According to OFR2, InGa2Al (P4/mmm) has a formation energy of 0.15 eV/atom.
At the r²SCAN level, LaInS2 (R-3m) shows a formation energy of -1.47 eV/atom.
At the LDA level, SnPbSi2O8 (Cmmm) shows a formation energy of -2.17 eV/atom.
According to HSE06+D3(BJ), Hf2ZrSe6 (R-3) has a formation energy of -1.54 eV/atom.
At the PET-MAD-S 1.6 (machine-learned potential) level, KYIn2I5Cl (P1) shows a formation energy of -1.43 eV/atom.
According to WC, In2GaP3 (R3) (remark: doubtful: it includes the strain energy of another functional's geometry) has a formation energy of -0.25 eV/atom.
According to SevenNet-l3i5 (machine-learned potential), CoIrNi2Cu8 (I4/mmm) has a formation energy of 0.06 eV/atom.
According to GAM, RbAgSe (P63/mmc) has a formation energy of -0.59 eV/atom.
At the r²SCAN level, RuNiGe (P4/nmm) shows a formation energy of -0.13 eV/atom.
According to PET-OMat-S (machine-learned potential), Li2ZnGeTe4 (I-4) has a formation energy of -0.54 eV/atom.
At the PET-MAD-S 1.6 (machine-learned potential) level, Ga3B2As4Sb (Cm) shows a formation energy of -0.10 eV/atom.
Experimentally, CaF2 (Fm-3m) has a formation enthalpy of -4.215 eV/atom (298 K). At the r²SCAN level, CaF2 (Pnma) shows a formation energy of -4.23 eV/atom.
According to GGA-PBEsol, La2InSi (P4/mmm) has a formation energy of -0.56 eV/atom.
At the r²SCAN level, Ca2CuInS4 (I-42m) shows a formation energy of -1.35 eV/atom.
At the PET-MAD-S 1.6 (machine-learned potential) level, YMoC2 (P63/mmc) shows a formation energy of -0.32 eV/atom.
According to PET-OMat-S (machine-learned potential), NbTiSi4 (Amm2) has a formation energy of -0.50 eV/atom.